DFT results

freestanding (100)-oriented HfO2 thin film 2 cation layers thick, cut from the ferroelectric orthorhombic Pca2_1 phase, polar axis c, with 2 H2O taken up on each face per 25 Å² cell by one-shot HSE06 on r2SCAN+rVV10 orbitals and geometries (remark: not checked against measurements; sensitive to the arrangement of H; the k-mesh can miss a band edge) -> mean electron affinity χ of the two faces, referenced to the bulk conduction band minimum 0.61 eV
t-ZrO2 (101) slab in vacuum (P42/nmc, 5 cation layers), indexed on a 3.6 × 3.6 × 5.2 Å cell, with 1 × (O replaced by 2 F) on each face per 45 Å² cell by one-shot HSE06 on r2SCAN+rVV10 orbitals and geometries (remark: not checked against measurements; the k-mesh can miss a band edge) -> mean electron affinity χ of the two faces, referenced to the bulk conduction band minimum 3.29 eV
t-Hf0.5Zr0.5O2 (112) slab in vacuum (P42/nmc, 8 cation layers), indexed on a 3.6 × 3.6 × 5.2 Å cell, Hf and Zr in alternate planes, with 3 × (O added as a peroxide) on each face per 37 Å² cell by r2SCAN+rVV10 (remark: not checked against measurements; it may have no barrier to the lower form; only metastable; the k-mesh can miss a band edge) -> χ (from bulk CBM, face with higher E_vac) 4.04 eV, EA (bulk band edge, lower-vacuum-level surface) 3.80 eV